{"formula": "adsorbate-free monoclinic HfO2(-111) surface", "case": "ordered monolayer of the alcohol C10H5F17O (R-OH → RO* + H*, R = 1H,1H,2H,2H-perfluorodecyl, H* on a surface anion), coverage 2.29 molecules nm⁻², 1 per surface cell", "xc": "rev-vdW-DF2", "remark": "this kind of calculation missed its lab check; such changes were mostly too negative", "Φ_coated − Φ_uncoated (step in E_vac at zero band bending) [eV]": -1.22}
{"formula": "Mo(110) (clean surface)", "case": "ordered monolayer of the carboxylic acid C11H5F17O2 (R-COOH → RCOO* + ½ H2, R = 1H,1H,2H,2H-perfluorodecyl), coverage 2.86 molecules nm⁻², 1 per surface cell", "xc": "BEEF-vdW on rev-vdW-DF2 geometries", "remark": "this kind of calculation missed its lab check; such changes were mostly too negative; a carboxylate has bent over, and binds through its carbon too", "work function change upon coating [eV]": 0.85}
{"formula": "Ru(0001) (clean surface)", "case": "ordered monolayer of the phosphonic acid C8H19O3P (R-PO(OH)2 → RPO3H* + ½ H2, R = octyl), coverage 3.17 molecules nm⁻², 1 per surface cell", "xc": "BEEF-vdW on rev-vdW-DF2 geometries", "remark": "this kind of calculation missed its lab check; such changes were mostly too negative", "work function change upon coating [eV]": -1.91}
{"formula": "bare Cu(100)", "case": "ordered monolayer of the thiol C8H18S (R-SH → RS* + ½ H2, R = octyl), 3.94 molecules per nm², 1 per cell", "xc": "rev-vdW-DF2", "remark": "this kind of calculation missed its lab check; without the metal adatoms that real thiolates bind; such changes were mostly too negative", "work function change upon coating [eV]": -1.53}
{"formula": "Co(0001) (clean surface)", "case": "ordered monolayer of the phosphonic acid C11H23O3P (R-PO(OH)2 → RPO3H* + ½ H2, R = undec-10-enyl), coverage 3.17 molecules nm⁻², 1 per surface cell", "xc": "optB88-vdW on rev-vdW-DF2 geometries", "remark": "this kind of calculation missed its lab check; such changes were mostly too negative; noisy by about 0.05 eV", "work function change upon coating [eV]": -0.90}
{"formula": "W(110) (clean surface)", "case": "ordered monolayer of the alcohol C12H26O (R-OH → RO* + ½ H2, R = dodecyl), coverage 3.54 molecules nm⁻², 1 per surface cell", "xc": "rev-vdW-DF2", "remark": "this kind of calculation missed its lab check; such changes were mostly too negative", "work function change upon coating [eV]": -2.12}
{"formula": "bare α-Al2O3(0001)", "case": "ordered monolayer of the carboxylic acid C19H38O2 (R-COOH → RCOO* + H*, R = octadecyl, H* on a surface anion), 3.41 molecules per nm², 2 per cell", "xc": "rev-vdW-DF2", "remark": "this kind of calculation missed its lab check; such changes were mostly too negative", "Φ_coated − Φ_uncoated (step in E_vac at zero band bending) [eV]": -0.76}
{"formula": "H/Si(111) (1 ML, on-top sites)", "case": "ordered monolayer of the alkyne C10H18 (Si-H* + R-C≡CH → Si-CH=CHR*, R = octyl), coverage 5.21 molecules nm⁻², 2 per surface cell", "xc": "rev-vdW-DF2", "remark": "this kind of calculation missed its lab check; such changes were mostly too negative", "Φ_coated − Φ_uncoated (step in E_vac at zero band bending) [eV]": -1.14}
{"formula": "adsorbate-free monoclinic WO3(001) surface", "case": "ordered monolayer of the carboxylic acid C9H18O2 (R-COOH → RCOO* + H*, R = octyl, H* on a surface anion), coverage 1.84 molecules nm⁻², 1 per surface cell", "xc": "optB88-vdW on rev-vdW-DF2 geometries", "remark": "this kind of calculation missed its lab check; such changes were mostly too negative; protons moved, so the layer isn't quite the equation's product", "Φ_coated − Φ_uncoated (step in E_vac at zero band bending) [eV]": -1.29}
{"formula": "clean TiO2 anatase (101)", "case": "ordered monolayer of the carboxylic acid C13H10O2 (R-COOH → RCOO* + H*, R = biphenyl-4-yl, H* on a surface anion), coverage 3.45 molecules nm⁻², 2 per surface cell", "xc": "r²SCAN+rVV10 on rev-vdW-DF2 geometries", "remark": "this kind of calculation missed its lab check; such changes were mostly too negative; protons moved, so the layer isn't quite the equation's product", "Φ_coated − Φ_uncoated (step in E_vac at zero band bending) [eV]": -1.81}
{"formula": "unfunctionalized TiN(100)", "case": "ordered monolayer of the phosphonic acid C8H19O3P (R-PO(OH)2 → RPO3H* + ½ H2, R = octyl), coverage 4.48 molecules nm⁻², 2 per surface cell", "xc": "optB88-vdW on rev-vdW-DF2 geometries", "remark": "this kind of calculation missed its lab check; such changes were mostly too negative; noisy by about 0.05 eV", "work function change upon coating [eV]": 0.41}
{"formula": "hydroxylated (0001) surface of α-quartz SiO2 (geminal silanols, 9.7 OH/nm²)", "case": "ordered monolayer of the silanetriol C6H8O3Si (O-H* + R-Si(OH)3 → O-Si(OH)2R* + H2O, R = phenyl), coverage 3.25 molecules nm⁻², 2 per surface cell", "xc": "r²SCAN+rVV10 on rev-vdW-DF2 geometries", "remark": "this kind of calculation missed its lab check; such changes were mostly too negative; the silanes aren't cross-linked", "Φ_coated − Φ_uncoated (step in E_vac at zero band bending) [eV]": -1.49}
{"formula": "Ag(111) (clean surface)", "case": "ordered monolayer of the thiol C10H5F17S (R-SH → RS* + ½ H2, R = 1H,1H,2H,2H-perfluorodecyl), coverage 2.78 molecules nm⁻², 1 per surface cell", "xc": "optB88-vdW on rev-vdW-DF2 geometries", "remark": "this kind of calculation missed its lab check; without the metal adatoms that real thiolates bind; such changes were mostly too negative; noisy by about 0.05 eV", "work function change upon coating [eV]": 0.42}
{"formula": "Au(111) (clean surface)", "case": "ordered monolayer of the thiol C10H5F17S (R-SH → RS* + ½ H2, R = 1H,1H,2H,2H-perfluorodecyl), coverage 2.29 molecules nm⁻², 1 per surface cell", "xc": "optB88-vdW on rev-vdW-DF2 geometries", "remark": "this kind of calculation missed its lab check; without the metal adatoms that real thiolates bind; such changes were mostly too negative; noisy by about 0.05 eV; without the herringbone reconstruction", "work function change upon coating [eV]": -0.19}
{"formula": "unfunctionalized Cu2O(111)", "case": "ordered monolayer of the sulfonic acid C10H5F17O3S (R-SO3H → RSO3* + H*, R = 1H,1H,2H,2H-perfluorodecyl, H* on a surface anion), coverage 2.15 molecules nm⁻², 2 per surface cell", "xc": "optB88-vdW on rev-vdW-DF2 geometries", "remark": "this kind of calculation missed its lab check; such changes were mostly too negative; a non-stoichiometric surface may be more stable; includes a rearrangement of the surface", "Φ_coated − Φ_uncoated (step in E_vac at zero band bending) [eV]": -0.01}
{"formula": "Ta(110) (clean surface)", "case": "ordered monolayer of the carboxylic acid C9H18O2 (R-COOH → RCOO* + ½ H2, R = octyl), coverage 5.21 molecules nm⁻², 2 per surface cell", "xc": "optB88-vdW on rev-vdW-DF2 geometries", "remark": "this kind of calculation missed its lab check; such changes were mostly too negative; noisy by about 0.05 eV; a carboxylate has bent over, and binds through its carbon too", "work function change upon coating [eV]": -1.52}